gaseous InHEt2 (name: diethylhydridoindium) was studied in binary-encounter-Bethe (BEB) theory on G0W0 levels//ωB97X-D3(BJ) (remark: not checked against measurements), where its electron energy at the peak of the ionization cross section equals 72 eV. Within one-shot HSE06 on r²SCAN+rVV10 orbitals and geometries, a freestanding rutile-type SnO₂ (P42/mnm) nanosheet with (110) faces and a thickness of 6 cation layers (2×1 cell with bare faces: 1 Ti substituted for Sn, 43 Å² cell, dopant layer = outermost cation layer) (remark: not checked against measurements) is found to have a solution energy (taking up rutile TiO2 and giving off rutile SnO2) of -0.262 eV per Ti. a ferroelectric Pca2_1 Hf₀.₅Zr₀.₅O₂(001) film sandwiched between W(110) electrodes under short-circuit conditions (8 cation planes, ordered alloy, coherently strained bcc W, abrupt single-domain, P (vs cubic fluorite) from bottom to top, O_i between cation planes 7 and 8 from the bottom, 1 per 79 Å², neutral cell) was studied in r²SCAN+rVV10 (remark: not checked against measurements), where its distance from the added O to the nearest Zr (after relaxation) equals 2.02 Å, its distance from the added O to the nearest O (after relaxation) equals 2.30 Å and its distance from the added O to the nearest Hf (after relaxation) equals 2.05 Å. an O dangling bond (backed by one Si) with added OH near the interface of SiO2 on Si0.75Ge0.25(001) strained to Si (in the amorphous SiO₂, 5.4 Å away from interface 1) was studied in HISS (remark: one site in one model; shallow levels aren't counted; a lower structure may be missing), where its stable charge across the gap of Si0.75Ge0.25 equals 0.00 e. Within DFT (r2SCAN), Sn at the coincidence interface of Rh(111) with N-terminated TiN(111) (one solute atom per 1.00 nm², matched at 16:13 surface cells, rotated by 13.9°, TiN strained by -0.4% and -0.4%) (remark: this method missed its lab check; an idealized interface, with no sites tried inside the TiN; the host has moments that may be an artifact) is found to have a Rice-Wang change in the work of separation per solute atom (negative if embrittling) (solute on the TiN fracture surface) of -0.81 eV and a change in the work of separation per area (solute on the TiN fracture surface) of -0.13 J/m². Rh (space group Fm-3m) (in shear on (001) along [110], other stresses relaxed) was studied in DFT (r2SCAN), where its true shear stress (at 1.4% shear strain) equals 2.77 GPa, its true shear stress (at 3.5% shear strain) equals 6.84 GPa, its true shear stress (at 7% shear strain) equals 13.1 GPa and its true shear stress (at 10.5% shear strain) equals 18.2 GPa. An O atom (bonded to 2 Ga and 2 Zn; 2.85 Å from the defect) at an O vacancy holding one H (charge +1; as H on metal; the missing O was bonded to 1 Ga and 2 Zn; nearest metals Ga at 1.7 Å, Zn at 2.0 Å, Zn at 2.2 Å, Zn at 2.9 Å and Zn at 3.8 Å) in amorphous gallium-zinc oxide (1:1 Ga:Zn) was studied in DFT (r2SCAN) (remark: not checked against measurements; a learned potential made the glass; without the cell's charged background, about 0.2 eV higher per unit of positive charge; with the core hole its sign may differ), where its initial-state O 1s binding-energy shift (relative to its element's mean in the defect-free film) equals 0.86 eV and its initial-state O 1s binding-energy shift (relative to the same atom without the defect) equals 0.34 eV. An O atom (bonded to 3 Ga at 1.84 to 1.93 Å) in amorphous form of Ga₂O₃ (pristine structure from quench run 5) was studied in DFT (r2SCAN) (remark: such values missed their lab check; a learned potential made the glass), where its quadrupole coupling C_Q of ¹⁷O equals 6.21 MHz and its field-gradient asymmetry η equals 0.33. Within PBEsol ΔSCF on HSE06 geometries, an In atom (bonded to 5 O at 2.06 to 2.34 Å; 5.3 Å from the defect's centre; 7.0 Å into the amorphous In3GaZn2O8 from the other interface) at an O vacancy with added N (charge +4; spin moment 1 μB; 6.9 Å into the amorphous In3GaZn2O8 from the interface) in a stack of a-Al₂O₃ on a-In₃GaZn₂O₈ (remark: atoms' shifts narrowly missed their lab check; one small model of the interface; the mean of any spin-split line; includes a wider rearrangement of the stack; an unsure alignment; atoms move off their sites) is found to have a core-level In 3d binding-energy shift (relative to the mean line inside the amorphous In3GaZn2O8 without the defect) of 0.46 eV. The reaction O-AsCl2* + H2O → O-AsCl(OH)* + HCl (co-reactant's ligand exchange; following O-H* + AsCl3 → O-AsCl2* + HCl; the grafted As is bonded to one O of the surface) on low-cristobalite SiO₂(101) carrying 4.9 single (Q³) SiOH groups per 100 Å² (A_cell = 1.63 nm²) was studied in r²SCAN+rVV10, where its highest occupied level of the slab (after the step, with any gaseous product gone, relative to vacuum) equals -7.97 eV, its lowest unoccupied level of the slab (after the step, with any gaseous product gone, relative to vacuum) equals -2.20 eV and its change in the cell's outward dipole (after the step, with any gaseous product gone, from the surface before the step) equals 0.03 e Å. a single Cu adatom at an A step (with a square microfacet) of Hf(0001) was studied in transition-state theory on RPBE with PBEsol's prefactor (remark: the same calculation in r2SCAN+rVV10 missed its lab check on barriers; the slab's magnetism may be an artefact; the prefactor is assumed, and may be tenfold off), where its rate per path of descending the step by exchange (25 °C) equals 0.00010 s⁻¹, its rate per path of descending the step by exchange (100 °C) equals 0.19 s⁻¹, its rate per path of descending the step by exchange (250 °C) equals 1000 s⁻¹ and its rate per path of descending the step by exchange (400 °C) equals 120000 s⁻¹. A C atom (in C2H6In; bonded to 3 H and In; one of 2 alike) of the adsorbed product of the step InMe3 → InMe2* + Me* on p(2×2) asymmetric-dimer reconstruction of clean Ge(100) (adsorbed at a surface density of 0.78 × 10¹⁴ per cm²) was studied in PBEsol ΔSCF on r²SCAN+rVV10 geometries (remark: its lab check passed, but had no case like this; the product may have lower forms), where its core-level C 1s binding energy (from the vacuum level of the adsorbate-free surface, calibrated to one measured line) equals 287.98 eV. near-interface N_Si in the SiO₂/Si(001) system (2.9 Å on the Si side of interface 2, site bonded to 4 Si atoms) was studied in DFT (r2SCAN) (remark: one site in one model; one charge is only metastable; the same calculation in HSE06 missed its lab check), where its transition level above valence band of Si (+1/0) equals -0.07 eV. A vanadium substitutional in diamond (C) (charge 0, spin 1/2, about D2d symmetry, nucleus: C with 4 C at 1.54 to 1.56 Å, 2.97 Å from the atom with the most spin, mean of 4 alike) was studied in hybrid DFT (HSE06), where its isotropic ¹³C hyperfine coupling a equals -1.23 MHz, its axial ¹³C hyperfine coupling b (A∥ = a + 2b) equals 0.71 MHz, its net spin on the atom (in its Voronoi cell) equals -0.001 electrons and its net p spin on the atom (in its PAW sphere) equals -0.001 electrons. Within DFT (r2SCAN), Sb diffusion by exchange with a vacancy in tetragonal MoSi₂ (space group I4/mmm, #139) (Si sublattice, paired with V_Si, rich limits at the elemental references or the onset of spontaneous vacancy formation, other compounds not considered) (remark: this method missed its lab check; may not be converged with the cell's size; diffusion in real samples may be far faster) is found to have an activation energy of diffusion with equilibrium vacancies (Mo-rich) of 1.65 eV and an activation energy of diffusion with equilibrium vacancies (Si-rich) of 2.35 eV. Within hybrid DFT (HSE06), B at the C site with added H near the interface between SiO₂ and 4H-SiC(112̄0) (distance 2.2 Å from interface 1 into 4H-SiC) (remark: one site in one model; includes a wider rearrangement of the stack; not checked against measurements) is found to have a binding energy (positive if bound) relative to a free H atom (charge +1 before and after) of 2.18 eV and a binding energy (positive if bound) relative to a free H atom (charge 0 before and after) of 3.14 eV. He bound to the Zr vacancy in cubic ZrN (space group Fm3̄m, #225) was studied in r²SCAN+rVV10 on rescaled r²SCAN geometries (remark: not checked against measurements), where its log10 of the vacancies per host atom needed to trap half of the He (100 °C) equals -46.5, its log10 of the vacancies per host atom needed to trap half of the He (400 °C) equals -26.0 and its log10 of the vacancies per host atom needed to trap half of the He (800 °C) equals -16.5. Within hybrid DFT (HSE06), the La_Zr-Ta_Hf associate in HfZrO₄ (space group Pc, #7) (polar orthorhombic phase, Hf and Zr in alternate (001) planes, charge -1, spin 1/2, about C1 symmetry, nucleus: O with 1 Ta at 2.05 Å, 1 Zr at 2.15 Å and 1 Hf at 2.17 Å, 2.05 Å from the atom with the most spin) is found to have a principal ¹⁷O hyperfine value (smallest in size) of -3.51 MHz, a principal ¹⁷O hyperfine value (middle in size) of 7.16 MHz, a principal ¹⁷O hyperfine value (largest in size) of 8.13 MHz and a core-polarization part of the isotropic ¹⁷O hyperfine coupling of 0.94 MHz. The etch step (*Si)(*SiH)SiF2 + F2(g) → (*Si)SiF3 + *SiHF (F2 breaking the Si-Si chain bond; once the site has reacted with 1 HF) on (110)-oriented silicon in which every top surface atom carries one H atom (A_cell = 1.25 nm²) was studied in HSE06-D3(BJ)//r²SCAN+rVV10 with a ωB97M-V cluster correction (remark: not checked against measurements; the molecule's second half may instead land elsewhere or escape), where its reaction energy (from the separated reactants to the product) equals -7.67 eV. V_O in amorphous In-Ta-O (In:Ta = 5:1 at. ratio) (mean across sites, EF at CBM, reservoir ½O₂) was studied in DD-PBE0 (remark: a learned potential made the glass; not checked against measurements; single trapped electrons weren't searched, and may be lower in hybrids; some of its traps are shallow in r2SCAN, and may ionise in a larger cell; at some sites another trap is over 1 eV lower), where its formation energy (charge 0) equals 3.37 eV. Within DFT-PBEsol, polar orthorhombic HfO₂ (space group Pca2_1) with 6.25% of the cations replaced by Ba and 12.5% by Ta (fully relaxed at zero stress, one Hf₂₆Ta₄Ba₂O₆₄ special quasirandom structure, uniform switching path that exchanges the polar and spacer layers) (remark: the same calculation in r2SCAN+rVV10 missed its lab check; real films switch at far lower fields) is found to have an intrinsic coercive field from the path's steepest slope (forward) of 10.3 MV/cm and an intrinsic coercive field from the path's steepest slope (backward) of 8.4 MV/cm. Within PBEsol on rescaled r²SCAN geometries, a freestanding [111]-oriented nanowire, 0.96 nm in diameter, of cubic OsAl (space group Pm3̄m, #221) (28 atoms/cell, cell formula Al₁₄Os₁₄) (remark: functionals differ widely on its moments) is found to have a density of states at the Fermi level of 0.992 states/(eV atom). An O atom (bonded to 1 In and 4 Zn; 3.63 Å from the defect) at interstitial H (charge -1; as H on metal; nearest metals Zn at 1.6 Å, Zn at 1.9 Å, In at 2.2 Å, Zn at 3.0 Å and Zn at 3.1 Å) in amorphous In-Zn oxide (In:Zn = 1:3) was studied in DFT (r2SCAN) (remark: such values missed their lab check; a learned potential made the glass; usually not the lowest form at this charge), where its quadrupole coupling C_Q of ¹⁷O equals 2.15 MHz and its field-gradient asymmetry η equals 0.16. An O atom (bonded to 3 In and 1 Zn at 2.02 to 2.38 Å) in amorphous In-Ga-Zn oxide (In:Ga:Zn = 3:2:1) (defect-free, quenched sample 7) was studied in DFT (r2SCAN) (remark: such values missed their lab check; a learned potential made the glass), where its quadrupole coupling C_Q of ¹⁷O equals 3.76 MHz and its field-gradient asymmetry η equals 0.26.